Compound & Symmetry & Theory & Result \\
\hline
BaPtSnGe₂ & I4mm, No. 107 & DFT (PBEsol) & N(E) within ~0.2 eV of EF 0.370 states/eV per atom; Hill shear modulus 38.50 GPa; isotropic Young's modulus in the Voigt–Reuss–Hill (VRH) scheme 99.89 GPa; elastic modulus C11 134.2 GPa; elastic modulus C12 54.78 GPa; elastic modulus C13 58.15 GPa \\
Hg₃Se₂Te & Pmm2, No. 25 & r2SCAN meta-GGA & ΔHf -0.23 eV per atom \\